When the short-circuited TiN(111)/Pca2_1-ZrO2(001)/TiN(111) heterostructure with each electrode terminated by its Ti plane (8 cation planes thick, rock-salt TiN strained to fit the film, abrupt single-domain model, polarization counted from cubic fluorite, with 1/2 O removed and 1/2 F added for each outermost cation at its top interface, polarized away from the top interface) is calculated with r²SCAN+rVV10 (remark: not checked against measurements; a band edge is near the Fermi level in r2SCAN+rVV10, so carriers may spill into the film), the out-of-plane polarization P_z of the film's central structure, evaluated at zero field with cubic fluorite as the reference is 47.5 μC/cm² and the electric displacement field (D) at the film midplane is 46.1 μC/cm².
We ran LC-ωPBE-D3(BJ)/SMD//B3LYP-D4 on the aqueous cleavage of the Si-O bond of Si(OH)3-OTi(OH)3 (a cluster model of a silicate of Ti) by acid hydrolysis with H3O⁺ (3 further explicit waters, etchant at 1 mol/L, associative path) (remark: this method missed its lab check; the change with temperature is unreliable; the metal has fewer neighbors than in many solids, so may react far more easily than its film; the metal may hold too few waters; forms with a further bridge, which can be much lower, were left out) and found that its decadic logarithm of the Eyring–Polanyi rate per bond in s⁻¹ at 80 °C with etchant at 1 mol dm⁻³ is 3.8 and its decadic logarithm of the Eyring–Polanyi rate per bond in s⁻¹ at 160 °C with etchant at 1 mol dm⁻³ is 3.2.
When the reaction SiHMe3 → SiMe3* + H* (dissociative adsorption) on pristine Cu(111) surface (slab model with a 0.88 nm² lateral cell) is calculated with transition-state theory on RPBE//r²SCAN+rVV10 (remark: r2SCAN+rVV10 missed its lab check on barriers), the log₁₀ of the rate of crossing the barrier from the gas, per free site, in s⁻¹, at p = 1 Torr and T = 100 °C is -9.2, the log₁₀ of the rate of crossing the barrier from the gas, per free site, in s⁻¹, at p = 1 Torr and T = 200 °C is -7.0, the log₁₀ of the rate of crossing the barrier from the gas, per free site, in s⁻¹, at p = 1 Torr and T = 300 °C is -5.6 and the log₁₀ of the rate of crossing the barrier from the gas, per free site, in s⁻¹, at p = 1 Torr and T = 400 °C is -4.5.
When a C atom (in C4H12NSi; bonded to 2 H, N and C; one of 2 alike) of the adsorbed product of the step O-H* + SiH2(NEt2)2 → O-SiH2(NEt2)* + HNEt2 on hydroxylated wurtzite-phase ZnO(10-10) carrying 3.0 terminal and 3.0 bridging OH with 3.0 co-adsorbed H2O per nm² (adsorbed at an areal density of 0.75/nm²) is calculated with r²SCAN ΔSCF on r²SCAN+rVV10 geometries (remark: its lab check passed, but had no case like this; the product may have lower forms), the C 1s binding energy (referenced to the vacuum level of the adsorbate-free surface, calibrated to one measured line) is 290.08 eV.
We ran HSE06 on r²SCAN geometries on an O atom (bonded to 2 In and 1 Ga; 3.74 Å from the defect) at interstitial H (charge -1; as a hydroxyl; nearest metals Ga at 2.5 Å, Ga at 2.5 Å, Ga at 2.7 Å, Ga at 2.9 Å and Zn at 2.9 Å) in non-crystalline In–Ga–Zn oxide with [In]:[Ga]:[Zn] = 1:4:1 (remark: such values missed their lab check; a learned potential made the glass; metals trap two of the electrons, and in HSE06 such forms are almost never as stable as charge +1; includes a lasting rearrangement of the glass) and found that its oxygen-17 quadrupolar coupling C_Q is 6.36 MHz.
We ran r2SCAN meta-GGA on Mo at the Ir(111)/TiN(111) coincidence interface with N-terminated TiN (most energetically favourable site, 1 impurity atom per 1.02 nm², cell matching 16:13, misorientation 13.9°, strain on TiN 0.8%/0.8%) (remark: an idealized interface, with no sites tried inside the TiN) and found that its distance from the Mo solute to the nearest N atom is 2.09 Å, its distance from the Mo solute to the nearest Ir atom is 2.60 Å, its Q_Bader(Mo solute) is 1.46 e, its Hirshfeld magnetic moment on the Mo solute atom is 0.00 μ_B and its volume of the Voronoi polyhedron around the Mo solute is 13.3 Å^3.
We ran DD-PBE0 on interstitial O in non-crystalline In-Ga oxide of metal ratio In:Ga = 1:1 (site where it relaxes to a peroxide ion at charge 0, O bonded to In (2.26, 2.31, 2.41 Å) and its partner O to In (2.16, 2.30 Å), E_F at the conduction band bottom, against ½O2) (remark: a learned potential made the glass; not checked against measurements, and a related check on crystals missed; one site in one model) and found that its energy of formation for charge state 0 is 1.05 eV and its energy of formation for charge state -2 is -1.94 eV.
We ran TASK on r²SCAN geometries on InGaZnO4 (R3m) with Ti on 4% of the In sites (4.9×10²⁰ cm⁻³) (crystal with Ga and Zn in separate layers, periodic array of neutral dopants, at the undoped r2SCAN lattice, no spin-orbit coupling) (remark: not checked against measurements; the band is ill-defined, so it's taken as rigid; dopant states pin the Fermi level, so the carrier count is an estimate) and found that its E_F relative to the CB edge is 0.646 eV.